Crystal; Space group; System; Method; Remark; ΔE_sub [eV]
PdSe; P42/m; Zr substituting for Pd (site 2 of 3), 1 in 16; SCAN+rVV10; doubtful: it includes the strain energy of another functional's geometry; -2.0
V2Pt3; #139; platinum-site iridium (next to 8 Pt and 4 V), 1 out of 15; r2SCAN; -; 0.3
Pd2Si; #157; palladium-site magnesium (4-fold site), 1 out of 18; r2SCAN+SOC; doubtful: it includes the strain energy of another functional's geometry; 1.1
WGe2; #139; tungsten-site platinum, 1 out of 9; WC; doubtful: it includes the strain energy of another functional's geometry; 0.7
Sc2Se3; #12; selenium-site iodine (site 1 of 2), 1 out of 18; r2SCAN-L; doubtful: it includes the strain energy of another functional's geometry; 0.8
H2CuSe2O6; #14; copper-site bismuth, 1 out of 4; PET-OMat-S (machine-learned potential); not the ground state; -1.1
ZrSnS4; P21; V substituting for Zr, 1 in 4; WC; doubtful: it includes the strain energy of another functional's geometry; 2.8
GaAlCl4; #14; chlorine-site selenium (site 2 of 4), 1 out of 16; LDA; doubtful: it includes the strain energy of another functional's geometry; 2.6
BaVS2O8; R-3; Cr substituting for V, 1 in 4; PBEsol; -; 1.0
Ag2CuAsO4; #1; oxygen-site hydrogen (site 3 of 4), 1 out of 16; AM05; doubtful: it includes the strain energy of another functional's geometry; 1.4
Pt2Cu; #156; platinum-site palladium (site 1 of 4), 1 out of 24; r2SCAN; -; 0.0
A15 Mo3Si; #223; silicon-site rhenium, 1 out of 8; HSE06; doubtful: it includes the strain energy of another functional's geometry; 2.4
Rb2CdSnCl6; R-3; Ca substituting for Rb, 1 in 8; PBEsol+D3(BJ); doubtful: it includes the strain energy of another functional's geometry; -0.1
LaCrS3; #62; sulfur-site phosphorus (next to 2 Cr), 1 out of 24; r2SCAN; -; 2.1
PdAsS; #198; sulfur-site phosphorus, 1 out of 8; HSE06; -; 0.1
Sr2CuNi3Sb4; #21; nickel-site silver (5-fold site), 1 out of 9; HSE06; -; 0.6
Ga3Al4N7; #12; aluminum-site germanium (site 2 of 2), 1 out of 16; r2SCAN+rVV10; -; 5.3
chalcopyrite ZnGeAs2; I-42d; In substituting for Ge, 1 in 10; PET-MAD-S 1.6 (machine-learned potential); -; -0.2
β′-Mg9Si5; -; magnesium-site manganese (4-fold site), 1 out of 18; optPBE-vdW; doubtful: it includes the strain energy of another functional's geometry; 0.7
Ca4LaB3O10; Cm; Cl substituting for O (site 2 of 6), 1 in 20; PBEsol+D3(BJ); doubtful: it includes the strain energy of another functional's geometry; 4.9
Pb2TiNbO6; #225; lead-site bismuth, 1 out of 8; HSE06; -; 2.6
cubic SnTe; -; tin-site niobium, 1 out of 16; r2SCAN+rVV10; -; 0.9
PbBiO2Cl; #11; bismuth-site arsenic, 1 out of 8; r2SCAN; -; 0.8
SrCa6Mg2; #123; calcium-site lanthanum (site 2 of 3), 1 out of 24; r2SCAN+SOC; doubtful: it includes the strain energy of another functional's geometry; 0.3
CsMg2Cd2As3; #47; cadmium-site zinc, 1 out of 8; PBEsol; -; -0.1
Y5Ag2In; #140; indium-site magnesium, 1 out of 4; r2SCAN; -; 1.5
4H-SiC; -; carbon-site chlorine (site 1 of 2), 1 out of 16; WC; doubtful: it includes the strain energy of another functional's geometry; 4.2
TiCu2Al; Fm-3m; Hg substituting for Al, 1 in 8; r2SCAN; -; 1.1
CdZn5Se6; #21; zinc-site iron (site 1 of 3), 1 out of 10; HSE06; doubtful: it includes the strain energy of another functional's geometry; 0.4
ScNi2AsO6; #146; scandium-site cadmium, 1 out of 4; r2SCAN; -; 7.3
ZrNiCuAl; #187; zirconium-site titanium (8-fold site), 1 out of 8; r2SCAN+SOC; -; 0.4
Sc3S4; Cmmm; Hf substituting for Sc (site 2 of 2), 1 in 12; MACE-MPA-0 (machine-learned potential); -; 1.2